Compound; Symmetry; System; Theory; Result
Pb4TeSSe2; P4mm; (110) surface, 12.3 Å film; DFT-PBE; ionization energy 4.39 eV
GdZnSi (gadolinium zinc silicide); P-6m2; (11-20) slab, 6.1 Å film; DFT-PBEsol; "mean distance to the nearest neighbour 2.575 Å; distance between the film's outermost nuclei 4.226 Å; shortest distance between two atoms 2.356 Å"